DFT results

- Fe2I2O (space group I4/mmm): r2SCAN meta-GGA maximum on-site magnetic moment 3.19 μB, saturation magnetization 0.00 T, ferromagnetic stabilization energy relative to the lowest competing magnetic order -48 meV per magnetic atom
- TlPF6 (space group R-3m): r2SCAN meta-GGA high-frequency dielectric constant ε_∞ (r2SCAN) 2.22
- C2P8S8 (space group P-1): r²SCAN+D4 crystal density 2.16 g/cm^3, E_hull (compound itself excluded from the hull) 128 meV/atom
- AsCFeTa2 (space group Cmcm): r2SCAN meta-GGA total magnetic moment per atom 0.00 μB per atom
- AgO7V3 (space group C2): DFT (PBE) cell volume per atom 12.9 Å³ per atom
- BiF5Lu2O2 (space group Imm2): HSE06 hybrid DFT calculated VBM–CBM gap 5.62 eV
- BrCsI2Rb2 (space group I4/mmm): r²SCAN+rVV10 cell volume per atom 48.1 Å³ per atom
- CrRhTe (space group F-43m): DFT (PBEsol) total magnetic moment per atom 1.01 μB per atom
- Al3F12H6LiO2 (space group R-3m): r²SCAN+rVV10 ΔH_f -2.79 eV/atom
- Ga13Sc5 (space group Cmmm): r2SCAN meta-GGA crystal density 6.09 g/cm^3, E_hull (compound itself excluded from the hull) 13 meV/atom, E_coh 3.71 eV/atom, density of states at the Fermi energy 0.34 per eV per atom
- AsBeKO4 (space group P63): r2SCAN meta-GGA total magnetic moment per atom 0.00 μB per atom
- CeNi4Y (space group F-43m): r2SCAN meta-GGA cell volume per atom 15.1 Å³ per atom